Calculated properties

| crystal | symmetry | functional | result |
|---|---|---|---|
| Bi6 Mg1 O15 P2 | C2 | DFT (r2SCAN) | effective mass of electrons along the crystallographic b axis 0.47 m0; electron effective mass at 4° from the normal to the ab plane 0.82 m0; effective electron mass at 4° to the a direction 2.3 m0 |
| C$_{13}$H$_{22}$O$_5$ | P$\bar{1}$ | r²SCAN+rVV10 | ⟨q$_{Bader}$⟩(C) 0.35 e; ⟨q$_{Bader}$⟩(H) 0.06 e; ⟨q$_{Bader}$⟩(O) -1.17 e |
| EuZn(OH)$_4$·H$_2$O | P$\bar{1}$ | DFT (r2SCAN) | shortest O–H bond length 0.96 Å; shortest Zn–O bond length 1.94 Å; shortest Eu–O bond length 2.51 Å |
| As4 Pt3 Rh1 Sr2 | P$\bar{4}$m2 | DFT (r2SCAN) | calculated E$_g$ 0.00 eV |
| Mg3Al2 | P4132 | DFT (r2SCAN) | absolute value of eQV_zz/h at the aluminum nucleus 0.573 MHz; max. NQR freq. (Al) 0.172 MHz |
| TlEuS2 | R-3m | r²SCAN+rVV10 | interband part of Im ε(ω) at a photon energy of 0.5 eV 36; interband part of Im ε(ω) at a photon energy of 0.75 eV 18; interband part of Im ε(ω) at a photon energy of 1 eV 8.2; interband part of Im ε(ω) at a photon energy of 1.25 eV 3.3; interband part of Im ε(ω) at a photon energy of 1.5 eV 3.5; interband part of Im ε(ω) at a photon energy of 2 eV 1.3 |
| Cl5 Cs1 Sr1 Zn1 | C2/c | r²SCAN+rVV10 | absolute value of eQV_zz/h at the strontium nucleus 56.2 MHz; max. NQR freq. (Sr) 9.22 MHz; principal component of the electric field gradient at the zinc site -1.15 ×10²¹ V/m²; Zn quadrupolar asymmetry parameter η$_Q$ 0.70; absolute value of eQV_zz/h at the zinc nucleus 3.39 MHz; max. NQR freq. (Zn) 0.942 MHz |
| Ca1 Nb3 O8 | Cm | DFT (r2SCAN) | net spin moment 0.08 μB/atom |